Computed values

r2SCAN gives a P interstitial (P<sub>i</sub>) in Al3 Ni2 (P-3m1) (alternative low-energy site, P kicks out a host Al atom and occupies its site, coordinated by 5 Ni and 4 Al, 0.19 Å from the nearest ideal Al position, with host Al displaced off-lattice) a Bader charge of P of -0.88 e and a Bader volume of P of 17.8 Å³.